{"formula": "La₂AgAu₂Al₅", "sg": "Ibam, no. 72", "xc": "r²SCAN", "V/N [Å³/atom]": 21}
{"formula": "Al₂VO₄(PO₄)", "sg": "P3₁21, no. 152", "xc": "r²SCAN+U", "V/N [Å³/atom]": 14}
{"formula": "Li2Sr", "sg": "P63/mmc", "xc": "r²SCAN", "V/N [Å³/atom]": 33}
{"formula": "Mn2VSn", "sg": "Fm-3m", "xc": "GGA-PBEsol", "V/N [Å³/atom]": 13}
{"formula": "LiZr₃N₄", "sg": "R3̄m, no. 166", "xc": "r²SCAN", "V/N [Å³/atom]": 12}
{"formula": "CsTaS₃", "sg": "Cmc2₁, no. 36", "xc": "r²SCAN", "V/N [Å³/atom]": 31}
{"formula": "HoTa₃WC₅", "sg": "R3m, no. 160", "case": "no spin", "xc": "GGA-PBE", "V/N [Å³/atom]": 12}
{"formula": "CaLa₂Al", "sg": "Cmcm, no. 63", "xc": "r²SCAN", "V/N [Å³/atom]": 31}